[r²SCAN] Ni2Zn3Sn2 [No. 194], neutral vacant Ni site (Va_Ni) (8-fold site), 42-atom cell, from the pure elements: defect formation energy = 1.34 eV
[SCAN+rVV10] In2GeSiO7 [No. 8], Sn substitutional on In (Sn_In), 1 in 6: theoretical widest gap in the density of states around E_F = 2.695 eV, theoretical energy gap between occupied and unoccupied states = 0.000 eV
[PBEsol] MgZr3Ir2NiAlGa [Pm]: formation energy from the elements = -0.70 eV atom⁻¹
[r²SCAN] InGa3N2As2 [Pm], neutral Ga vacancy (site 1 of 3), 32-atom cell: mean density of states in a window of roughly ±0.4 eV centred on E_F = 0.125 states/eV per atom
[r²SCAN+SOC] (100) Ta2MoSi2 surface [No. 127], 6.5 Å film: E_surf = 2.51 J m⁻²
[r²SCAN] Zr3PtCu2Al3 [No. 157], neutral vacant Cu site (Va_Cu), 27-atom cell, from the pure elements: defect formation energy = 2.21 eV
[r²SCAN] BaFeO3 [Pm-3m], Y substituting for Ba, 1 in 7 (remark: doubtful: it includes the strain energy of another functional's geometry): substitutional energy = -2.59 eV
[HSE06] Hf2Zr2CN [No. 65] (remark: doubtful: it includes the strain energy of another functional's geometry): formation energy from the elements = -1.03 eV atom⁻¹
[r²SCAN+rVV10] Ca2VO3 [No. 12], Cr substitutional on vanadium (Cr_V), 1 in 8: theoretical widest gap in the density of states around E_F = 1.073 eV, theoretical energy gap between occupied and unoccupied states = 1.073 eV
[r²SCAN] MgBe7C4 [P-43m]: harmonic average of the effective mass of holes over crystal directions = 0.345 m0, G_VRH = 144.5 GPa, Young's modulus E in the Hill approximation = 343.6 GPa, E_mix (ref. Mg2C and Be2C, both Fm-3m) = 176.3 meV per atom, Poisson's ratio ν_H in the Hill approximation = 0.189, polycrystalline longitudinal sound velocity = 12.32 km/s
[r²SCAN] Fr2AlSb2 [C2/c], neutral Al-on-Sb antisite, 30-atom cell: mean outward relaxation of the nearest neighbours around the defect = 0.516 Å, maximum host-atom displacement = 0.572 Å
[PBEsol] Cd3ZnS3Te [Cm], Cu substituting for Zn, 1 in 4: theoretical energy gap between occupied and unoccupied states = 0.000 eV
[PBEsol+U] NiBiF5 [No. 15], Pb substitutional on Bi (Pb_Bi), 1 in 4 (remark: not the ground state): total magnetization of the cell = 7 Bohr magnetons, highest spin moment of any atom = 1.764 Bohr magnetons
[r²SCAN+rVV10] β-GaSe [No. 194], Na substitutional on Se (Na_Se), 1 in 16 (remark: doubtful: it includes the strain energy of another functional's geometry): substitutional energy = 2.19 eV
[LDA] Sn2Nb2O7 [No. 12], Ga substitutional on Sn (Ga_Sn), 25% Ga: total magnetization of the cell = 1 Bohr magnetons
[PBEsol] Sc2PAs [No. 123], Sn substitutional on As (Sn_As), 1 in 8: substitutional energy = 2.53 eV
[PET-MAD-S 1.6 (machine-learned potential)] Mg2InGa [No. 123], neutral In-on-Mg antisite defect (In_Mg), 32-atom cell, from the pure elements: defect formation energy = 0.27 eV
[r²SCAN] Hf3Nb3TiC7 [No. 8], neutral C interstitial (C_i), 42-atom cell: maximum host-atom displacement = 0.435 Å
[SCAN+rVV10] In9Ga2Sn [No. 47], neutral vacant In site (Va_In) (site 6 of 6), 24-atom cell: mean density of states in a window of roughly ±0.4 eV centred on E_F = 0.437 states/eV per atom
[LDA] CaBi2O6 [No. 162]: formation energy from the elements = -1.57 eV atom⁻¹
[rVV10] AsP3Te6 [Cm]: K_0 = 30 GPa
[r²SCAN] PtSbSe [No. 198] (remark: doubtful: it includes the strain energy of another functional's geometry): formation energy from the elements = -0.47 eV atom⁻¹
[r²SCAN] (110) Nb3Cu2 surface [No. 139], 9.2 Å film: average nearest-neighbor distance ⟨d_NN⟩ = 2.642 Å, slab thickness between the outermost nuclei = 6.966 Å, closest atom–atom distance = 2.571 Å
[PBEsol] SrCa2LaRu [No. 123], neutral La-on-Ru antisite defect (La_Ru), 30-atom cell, from the pure elements: defect formation energy = 1.81 eV